formula  case  theory  remark  result
WC-type tantalum mononitride  N-vacancy-assisted migration of N-site S, path: the lowest for long-range travel within one plane  r²SCAN  a rival form or path lies close; not checked against measurements  activation volume for migration (positive when the barrier increases with pressure) 2.5 Å3; strain derivative of the migration barrier for biaxial strain in the (001) plane (tensile positive) -64 meV/%; lowest (signed) strain coefficient of the migration energy among orientations, under uniaxial tension along [100] -60 meV/%; maximum strain derivative of the migration barrier over orientations, uniaxial stress along [100] (tensile strain positive) 52 meV/%
7-cation-layer α-Al2O3(0001) slab (corundum, R-3c) in vacuum  hkl referred to a 4.8×4.8×13.0 Å cell, p(2×2) surface cell, clean surfaces, 2 Mg substituting Al and 1 O vacancy per 78 Å², dopants in cation layer 2  one-shot HSE06 on r2SCAN+rVV10 orbitals and geometries  the same calculation in r2SCAN+rVV10 missed its lab check  magnesium segregation energy relative to the mid-slab position, negative values favorable -0.089 eV per Mg